Computed values

monoclinic HfO2 (P21/c), interstitial N, charge +2, spin 1/2, about C1 symmetry, nucleus: Hf with 7 O at 2.06 to 2.27 Å and 1 N at 2.40 Å, 2.4 Å from the atom with the most spin by r2SCAN on HSE06 geometries (remark: the isotropic part lacks core polarization) => isotropic hyperfine coupling constant of ¹⁷⁷Hf -8.86 MHz, axial hyperfine constant b of hafnium-177 with A∥ = a + 2b -0.76 MHz